compound & symmetry & functional & volume [Å3/atom] \\
\hline
Nb5Ge3 & I4/mcm & vdW-DF3-opt2 & 16.6 \\